When the reaction Rh(cod)* + O* → Rh* + cyclo[CH(O)CH2CH2CHCHCH2CH2CH]* on Rh(211) (cod: 1,5-cyclooctadiene) is calculated with rev-vdW-DF2 (remark: this method puts whole depositions too far uphill), the reaction energy (each species adsorbed separately) is 0.94 eV. We ran PBE0-D3(BJ) on r²SCAN+rVV10 geometries on the reaction Si-O + H2 → Si-H + H-O of one molecule with one Si-O bond in Si32C16O48H32 model of organosilicate glass (SiCOH) in which one bridge in four is CH2 (at a typical Si–O–Si linkage of 144°, breaking bond 1.63 Å, target Si bonded to 4 O, leaving O to 2 Si) (remark: the same calculation in r2SCAN+rVV10 missed its lab check on reaction energies; the glass is a bond-switching model) and found that its reaction energy (from the free gas and the empty glass, negative if favourable) is 1.41 eV.